Within PBEsol, Al4NiPt2 [R-3m] is found to have a density of states within about 0.2 eV of the Fermi energy of 0.401 states/eV per atom, a Voigt–Reuss–Hill shear modulus of 38.57 GPa, a Young's modulus (Voigt–Reuss–Hill average) of 107.3 GPa, an elastic stiffness coefficient c11 of 251.6 GPa, an elastic stiffness coefficient c12 of 140.5 GPa and an elastic stiffness coefficient c13 of 108.3 GPa.

Within PBEsol+SOC, CoPtSi [F-43m] is found to have a calculated VBM–CBM gap of 0.00 eV.